Calculated properties

## rock-salt MgO with 1 Hf for Mg and 1 Mg vacancy in 16 formula units, lowest arrangement found, stress-free, space group I4/mmm, pseudocubic axes a ≤ b ≤ c
PBEsol on r2SCAN+rVV10 geometries results
remark: not checked against measurements
mean Born effective charge Z*_aa of O: -2.03 e
average Born effective charge of O along the b axis: -2.03 e
site-averaged BEC of O along c: -2.02 e